[Ce(H3SiO4)2(H2O)6]2+ cation in aqueous media, dodecahedral, singlet, ligand bound by 2 O, protonated at O ×6; ligand, in any protonation state: silicate; ωB97M-V/SMD//B3LYP-D4 with 12 explicit outer waters; total intrinsic atomic orbital charge on the outer waters: 0.58 e
[ReO2(C6H6O7)(OH)(H2O)] in water, octahedral, singlet, ligand bound by 1 alcohol O and 1 carboxyl O, protonated at carboxyl O ×2; ligand, in any protonation state: citrate; ωB97M-V/SMD//B3LYP-D4 with 12 explicit outer waters (remark: a species may have a lower form); total intrinsic atomic orbital charge on the outer waters: 0.30 e
[Pb(C3H2O4)(OH)(H2O)4]- (solvent: water), pentagonal pyramidal, singlet, ligand bound by 1 carboxyl O; ligand, in any protonation state: malonate; ωB97M-V/SMD//B3LYP-D4 with 12 explicit outer waters; total intrinsic atomic orbital charge on the outer waters: -0.32 e
[Ba(C2H3O2)(OH)(H2O)5] in water, dodecahedral, singlet, ligand bound by 2 carboxyl O; ligand, in any protonation state: acetate; ωB97M-V/SMD//B3LYP-D4 with 12 explicit outer waters; total intrinsic atomic orbital charge on the outer waters: -0.04 e